When thermal ALD of NiSi on Ni/Si-terminated NiSi(111) from Ni(Me-amd)2, then SiH3Cl (doses: 10 Pa for 2 s then 100 Pa for 10 s, with 5 s purges, Me-amd: N,N'-dimethylacetamidinate) is calculated with a mean-field microkinetic model on optB88-vdW//rev-vdW-DF2 (worse than guessing on published processes) (remark: this model missed its lab check; growth from the precursor alone may be false; the precursor already loosens a ligand as it lands; the model has no sink for the precursor's carbon, so any that stays limits growth; no growth of NiSi, with solid C favoured; that may be false, as this functional puts deposition too far uphill), the net number of Ni atoms deposited per unit area per cycle at 100 °C is 0.00 atoms/nm² and the net number of Si atoms deposited per unit area per cycle at 100 °C is 0.00 atoms/nm². We ran a mean-field microkinetic model on r²SCAN+rVV10//rev-vdW-DF2 (worse than guessing on published processes) on thermally activated (plasma-free) ALD of NiSi<sub>2</sub> on NiSi<sub>2</sub>(111) with Si termination, half-cycles in the order Ni(CO)<sub>4</sub>, SiH<sub>2</sub>I<sub>2</sub> (doses: 10 Pa for 2 s then 100 Pa for 10 s, with 5 s purges) (remark: this model missed its lab check; growth from the precursor alone may be false; the model has no sink for the precursor's carbon, so any that stays limits growth; saturation is unsure, as dense layers rebuild the surface; unlimited, CVD-like growth from an endless supply of gas, off the film's composition) and found that its net number of Ni atoms deposited per unit area per cycle at 300 °C is 0.99 atoms/nm², its net number of Si atoms deposited per unit area per cycle at 300 °C is 0.00 atoms/nm², its net number of Ni atoms deposited per unit area per cycle at 400 °C is 4.6 atoms/nm² and its net number of Si atoms deposited per unit area per cycle at 400 °C is 0.012 atoms/nm². We ran a mean-field microkinetic model on optB88-vdW//rev-vdW-DF2 (worse than guessing on published processes) on thermal ALD of Ni2Si on Ni-terminated δ-Ni2Si(100) (axes b < a < c) from Ni(Me-amd)2, then SiH2Cl2 (doses: 10 Pa for 2 s then 100 Pa for 10 s, with 5 s purges, Me-amd: N,N'-dimethylacetamidinate) (remark: this model missed its lab check; growth from the precursor alone may be false; the precursor already loosens a ligand as it lands; the model has no sink for the precursor's carbon, so any that stays limits growth; some by-products' volatility is assumed; unlimited, CVD-like growth from an endless supply of gas, off the film's composition, with solid C favoured) and found that its net number of Ni atoms deposited per unit area per cycle at 100 °C is 500 atoms/nm², its net number of Si atoms deposited per unit area per cycle at 100 °C is 500 atoms/nm², its net number of Ni atoms deposited per unit area per cycle at 200 °C is 76000 atoms/nm², its net number of Si atoms deposited per unit area per cycle at 200 °C is 76000 atoms/nm², its net number of Ni atoms deposited per unit area per cycle at 300 °C is 140000 atoms/nm² and its net number of Si atoms deposited per unit area per cycle at 300 °C is 150000 atoms/nm².